Calculated properties

We ran r2SCAN on a Ga atom (bonded to 4 O; 3.68 Å from the defect) at an O vacancy holding two H (charge 0; as two H on metals; the missing O was bonded to 3 Ga; nearest metals Ga at 1.7 Å, Ga at 2.1 Å, Ga at 2.9 Å, Ga at 3.2 Å and Ga at 3.5 Å) in Ga2O3 (amorphous) (remark: such values missed their lab check; a learned potential made the glass) and found that its gallium-71 quadrupolar coupling C_Q is -25.6 MHz and its EFG asymmetry parameter η is 0.07.

When a gain peak (mostly the antisymmetric C-H stretch of CH3 bonded to N) in the infrared difference spectrum (after less before, reacting groups only, field normal to the surface, 20 cm-1 line width) of the step SiMe3(NMe2) → SiMe3* + NMe2* on half a monolayer of O in threefold-hollow sites on W(110), 2×1 (cell area 1.1 nm²) is calculated with r²SCAN+rVV10 (remark: not checked against measurements; the product may have lower forms), the height-matched single-line IR intensity gained per simulation cell is 14 km/mol.

When Cu migration by the vacancy mechanism in AuAl2 in Fm-3m (on Al's site, paired with a vacancy of Al) is calculated with r2SCAN (remark: not checked against measurements), the vacancy–solute binding energy, positive for attraction is 0.07 eV.

We ran r²SCAN with a full core hole on the O atom (of those within 4 Å) whose 1s level changes most at an O vacancy (charge +2) in a-InGaZnO (In:Ga:Zn = 1:3:6) (remark: such values missed their lab check; a learned potential made the glass; some sites aren't minima in HSE06; most sites include a lasting rearrangement of the glass) and found that its O K-edge XAS center-of-mass shift vs. the same atom with no defect (avg. of 37 sites) is -0.08 eV, its change in centroid energy of an atom's O K-edge absorption on introducing the defect, lowest of 37 sites is -0.78 eV, its first-moment (centroid) shift ΔE of the O K-edge absorption versus the same atom in the defect-free host, highest of 37 sites is 0.42 eV, its SD (1σ) of the shift in O K-edge XANES centroid energy over 37 sites is 0.27 eV, its change in centroid energy of an atom's O K-edge absorption on introducing the defect, averaged over the 4 sites with a first coordination shell of 2 Ga and 1 Zn is -0.09 eV and its change in centroid energy of an atom's O K-edge absorption on introducing the defect, averaged over the 3 sites with a first coordination shell of 2 Ga and 2 Zn is -0.43 eV.

When Ge on Y's site next to a vacancy of Y in cubic Y2O3 in Ia-3 (in its lowest form at each charge) is calculated with HSE06 (remark: not checked against measurements), the minimum principal component of the elastic dipole tensor, charge state -2, Fermi level at the valence band maximum (positive for expansion) is -7.1 eV, the median eigenvalue of P_ij for q = -2 and E_F = E_v (positive = lattice expansion) is 4.8 eV and the P_max(q = -2, E_F = E_VBM), largest eigenvalue of the elastic dipole tensor (positive = expansion) is 17.1 eV.

We ran rev-vdW-DF2 on the acetylacetonato complex Ir(acac)(CO)2 adsorbed on the (100) face of iridium (acac: acetylacetonate) and found that its nearest-neighbour distance from adsorbate Ir to surface Ir is 2.70 Å, its shortest C–Ir bond length between adsorbate and surface is 1.99 Å, its shortest O–Ir bond length between adsorbate and surface is 2.04 Å, its longest carbon-carbon bond length in the adsorbate is 1.52 Å, its maximum Ir–O bond distance in the adsorbate is 2.25 Å and its maximum C–O bond distance in the adsorbate is 1.42 Å.

When a C atom (in C4H12HfN2; bonded to 3 H and N; one of 4 alike) of the adsorbed product of the step O-H* + O-Hf(NMe2)3* → (O)2Hf(NMe2)2* + HNMe2 (earlier: Hf(NMe2)4 binds at O-H and loses NMe2 as HNMe2) on ZrO2(-111) (monoclinic, hydroxylated, bridging OH at 4.5 nm⁻²) (adsorption density 0.75 nm⁻²) is calculated with PBEsol ΔSCF on r²SCAN+rVV10 geometries (remark: not checked against measurements; the product may have lower forms), the carbon 1s core-electron binding-energy shift relative to C bonded to 3 H and N in gaseous Hf(NMe2)4, averaged over 8 such atoms is -0.83 eV.

We ran r2SCAN on one carbon atom introduced into the amorphous WN structure (in one cell, at the highest saddle of the easiest endless path, with nearby atoms W 1.92, N 1.94, W 1.98, W 2.14 Å away) (remark: a learned potential made the glass) and found that its magnitude of the imaginary mode of C in a rigid host, lowest of three modes is 261 cm⁻¹, its C vibrational frequency (host atoms fixed, middle of three modes) is 468 cm⁻¹ and its highest of the three local vibrational mode (LVM) frequencies of C in the frozen host is 925 cm⁻¹.

When the aqueous cleavage of the Si-Si bond of Si(SiH3)(OH)2-SiH3 (a cluster model of silicon) by water (2 further explicit waters, in pure water, an alternative to the lowest path found, direct path with no adduct) is calculated with ωB97M-V/C-PCM//B3LYP-D4 (remark: this method missed its lab check), the ΔG‡ at 25 °C (maximum rise in G from the reactants or any prior minimum) is 108.2 kJ/mol.

When interstitial chromium in α-aluminum fluoride in R-3c, #167 is calculated with HSE06 (remark: a lower state may be missing; less sure for a partly filled d or f shell; a charge may not be stable; the host's gap may be too narrow; the guest may have taken a host atom's site; this method missed its lab check), the (-1/-2) CTL below the CBM is 0.02 eV.

We ran RPBE on platinum dialuminide (PtAl2) in Fm-3m, #225 (fluorite, under uniaxial compressive stress in the [100] direction) (remark: past the first instability in r2SCAN) and found that its compressive true stress σ_true at 12% compressive strain is 16.7 GPa, its compressive true stress σ_true at 14% compressive strain is 21.3 GPa, its compressive true stress σ_true at 16% compressive strain is 26.5 GPa, its compressive true stress σ_true at 18% compressive strain is 31.9 GPa, its compressive true stress σ_true at 20% compressive strain is 38.6 GPa and its compressive true stress σ_true at 22% compressive strain is 46.7 GPa.

We ran PBEsol on the band of the bend of OH bonded to Si (2 modes per cell) at the reacting site before the step Y-O-H* + HfCl4 → Y-O-HfCl3* + HCl (earlier: YCp3 binds at O-H and loses Cp as CpH, then H2O replaces the grafted group's Cp with OH, releasing CpH (twice)) on α-cristobalite SiO2(101) with 4.9 single silanols per nm² (1.6 nm² cell) (remark: not checked against measurements; one OH had gained or lost an atom beforehand, which the equation doesn't show) and found that its surface-normal component of the infrared intensity per cell is 20 km/mol.

When a Ga atom (bonded to 4 O; 2.94 Å from the defect) at interstitial H (charge -1; as H on metal; nearest metals In at 1.8 Å, In at 1.9 Å, Zn at 2.8 Å, Ga at 2.9 Å and Zn at 3.2 Å) in amorphous In-Ga-Zn oxide (In:Ga:Zn = 5:1:3) is calculated with HSE06 on r²SCAN geometries (remark: such values missed their lab check; a learned potential made the glass; usually not the lowest form at this charge), the gallium-71 quadrupolar coupling C_Q is -11.0 MHz.

When HCO adsorbed on the Mo(110) surface precovered with 7.1 × 10^14 CO/cm² (surface cell area 1.12 nm²) is calculated with optB88-vdW//rev-vdW-DF2 (remark: the same calculation in rev-vdW-DF2 missed its lab check on clean surfaces; the layer rearranges into a higher form than its reference, and a lower one may exist), the formation energy taking CH4(g), H2O(g) and H2(g) as reference states is 0.61 eV and the E_ads − E_ads(clean surface), positive if weaker is 0.45 eV.

We ran harmonic transition-state theory on optB88-vdW//rev-vdW-DF2 on Si2Cl6* → 2 SiCl3* on Si-terminated C54 TiSi2(111) with 3.7 CH3CH(CH3)O/nm² preadsorbed (surface cell area 1.36 nm²) (remark: the same calculation in rev-vdW-DF2 missed its lab check on clean surfaces' barriers; the surface itself rearranges; the barrier may be too high, as the path starts above the reactants' lowest state; the layer rearranges into a higher form than its reference, and a lower one may exist; only an estimate, as no saddle converged; may be too fast, as any rise to the separated fragments isn't counted) and found that its log10 of the rate constant of the forward reaction in s⁻¹ at 200 °C is -6.3, its log10 of the rate constant of the forward reaction in s⁻¹ at 300 °C is -3.0 and its log10 of the rate constant of the forward reaction in s⁻¹ at 400 °C is -0.6.

When a Ga atom (bonded to 5 O; 3.86 Å from the defect) at interstitial H (charge -1; as H on metal; nearest metals Zn at 1.7 Å, Ga at 1.7 Å, Ga at 3.2 Å, Ga at 3.3 Å and Ga at 3.4 Å) in amorphous Ga-Zn-O with Ga:Zn = 2:1 is calculated with r2SCAN (remark: such values missed their lab check; a learned potential made the glass; usually not the lowest form at this charge; includes a lasting rearrangement of the glass), the gallium-71 quadrupolar coupling C_Q is -11.8 MHz and the EFG asymmetry parameter η is 0.75.